Calculated properties

Compound  Method  Closest atomic contact across the interface [angstrom]  Interface dipole [eV]
WSi2(001) deposited on BiGaO3(100)  r2SCAN+rVV10  1.62  1.11
P63/mcm Ti5Si3(10-10) on Pnma Ca2SiO4(010)  r2SCAN+rVV10  1.98  2.54